cyclo[CCHCHCHCH]* on Si-terminated hexagonal MoSi2(10-11); optB88-vdW//rev-vdW-DF2 (remark: the same calculation in rev-vdW-DF2 missed its lab check); formation energy (against CH4(g) and H2(g)): 5.19 eV
O at an interstitial site in amorphous In-Zn oxide (In:Zn = 1:5 at. ratio), average over sites, Fermi energy at the conduction band bottom, with respect to ½O2; HSE06 (relaxed in HSE06) (remark: a learned potential made the glass; not checked against measurements, and a related check on crystals missed); formation energy (charge -1): 0.43 eV; formation energy (charge -2): -0.73 eV
oxygen vacancy in amorphous Ga–Sn–O (Ga:Sn = 1:1), average over 3 sites with 2 Ga + 1 Sn around the O site, EF at the CBM, relative to ½O2; HSE (remark: a learned potential made the glass; not checked against measurements; some of its traps are shallow in r2SCAN, and may ionise in a larger cell; at some sites another trap is over 1 eV lower); formation energy (charge 0): 3.52 eV
adsorbed H atom on the mixed Ni–Si termination of NiSi(111) in the presence of preadsorbed I (6.0 atoms nm⁻²), cell cross-section 1.16 nm^2; r²SCAN+rVV10//rev-vdW-DF2 (remark: the same calculation in rev-vdW-DF2 missed its lab check on clean surfaces); formation energy (against H2(g)): -0.27 eV; change in adsorption energy from the clean surface (positive if weaker): 0.47 eV
substitutional Ga on the Si site near the interface of Si3N4 on the polar faces of Al0.25Ga0.75N, 1.9 Å into the amorphous Si3N4 from interface 1, the metal face, (0001), of Al0.25Ga0.75N against Si3N4, at a site bonded to 4 N, Fermi level at the VBM of Al0.25Ga0.75N, against α-Ga and Si; HSE (remark: one site in one model; includes a wider rearrangement of the stack; the defect moves or rebonds away from this site; a hybrid's energy for a metal is a doubtful reference; not checked against measurements); formation energy (charge +1): 1.61 eV
boron adatom on boron-precovered rhodium (111) (23.5 × 10¹⁴ preadsorbed atoms/cm²), cell cross-section 1.57 nm^2; r²SCAN+rVV10//rev-vdW-DF2 (remark: the same calculation in rev-vdW-DF2 missed its lab check on clean surfaces; the surface itself rearranges; the layer has a lower arrangement that the search missed; the search may have missed a lower arrangement of the layer; the slab's lower magnetic state isn't used); formation energy (against BH3(g) and H2(g)): -1.49 eV
near-interfacial oxygen vacancy in the Al2SiO5/GaN(0001) system, 3.0 Å into the amorphous Al2SiO5 from interface 1, the Ga face, (0001), of GaN against Al2SiO5, at a site bonded to 1 Al + 1 Si, Fermi level at the VBM of GaN, against O2 molecules; HSE (remark: one site in one model; not checked against measurements); formation energy (charge +1): 4.11 eV; formation energy (charge 0): 5.58 eV
cyclo-C(CH2CH3)(SiCl)CHCHCHCH adsorbed on the Co/Si-terminated CoSi2(110) surface; r²SCAN+rVV10//rev-vdW-DF2 (remark: the same calculation in rev-vdW-DF2 missed its lab check); formation energy (against CH4(g), SiH4(g), HCl(g) and H2(g)): 5.36 eV
near-interface H interstitial in Si3N4/Si(111), 0.6 Å into amorphous Si3N4 from interface 1, bonded to 1 N at charge +1 and to 1 Si at charge -1, EF at the Si VBM, H2 molecule reference; r²SCAN (remark: one site in one model; its depth differs with its charge; not checked against measurements); formation energy (charge +1): -1.46 eV
interstitial H in amorphous Sn-Zn oxide (Sn:Zn = 2:1), mean over sites, Fermi level at the conduction band minimum, against ½H2; HSE (remark: a learned potential made the glass; not checked against measurements; some of its traps are shallow in r2SCAN, and may ionise in a larger cell); formation energy (charge -1): 0.45 eV
CH2C(O)CHCC adsorbed on Al/Ru-terminated RuAl(110); r²SCAN+rVV10//rev-vdW-DF2 (remark: the same calculation in rev-vdW-DF2 missed its lab check; the slab's lower magnetic state isn't used); formation energy (against CH4(g), H2O(g) and H2(g)): 5.72 eV
Hf(CpH)(NH2)Cl2 adsorbed on Hf/N-terminated HfN(100); RPBE//rev-vdW-DF2 (remark: the same calculation in rev-vdW-DF2 missed its lab check); formation energy (against Hf(s), CH4(g), HCl(g), NH3(g) and H2(g)): 0.77 eV
missing nitrogen atom near the interface of Al0.5Ga0.5N coherently grown on GaN(0001), 6.1 Å into the Al0.5Ga0.5N from interface 1, the Ga face, (0001), of GaN against Al0.5Ga0.5N, at a site bonded to 2 Al + 2 Ga, Fermi level at the VBM of GaN, against N2 molecules; HISS (remark: one site in one model; not checked against measurements); formation energy (charge +3): -0.26 eV; formation energy (charge +2): 0.75 eV; formation energy (charge +1): 1.73 eV; formation energy (charge 0): 5.53 eV; formation energy (charge -1): 9.64 eV
SiBrCH3 on a C54 TiSi2(131) surface terminated by both Si and Ti atoms (indexed with a < b < c); rev-vdW-DF2 (remark: this method missed its lab check; some starts fell apart, so it may be short-lived); formation energy (against CH4(g), SiH4(g), HBr(g) and H2(g)): -1.92 eV
near-interface H interstitial in Al2O3/Ge(001), 0.2 Å into the Ge from interface 1, the upper (001) face of Ge against Al2O3, bonded to 1 O at charge +1, bonded to 1 Ge at charge -1, Fermi level at the VBM of Ge, against H2 molecules; HISS (remark: one site in one model; its depth differs with its charge; not checked against measurements); formation energy (charge +1): -1.15 eV
one water molecule incorporated either molecularly or dissociatively (two OH) in amorphous GaZnO of composition Ga:Zn = 5:1, at a site beside a void where it rests at charge 0 as a whole molecule, with O bonded to Ga at 2.05 Å, Fermi level at the conduction band minimum, against water vapour; HSE06 (relaxed in HSE06) (remark: a learned potential made the glass; not checked against measurements, and a related check on crystals missed; without dispersion; one site in one model; includes a lasting rearrangement of the glass); formation energy (charge 0): -0.32 eV